TiGe (F-43m), with the lattice vectors of SnGe / r²SCAN / Voigt–Reuss–Hill shear modulus 4.62 GPa / VRH Young's modulus 13.26 GPa / elastic stiffness constant C11 37.88 GPa / elastic stiffness constant C12 31.98 GPa / elastic stiffness constant C44 6.24 GPa
Zr3CN (R3c), (0001) biaxial strain, ε = +3% / PET-OMat-S (machine-learned potential) / volume per atom 15.6 Å³ per atom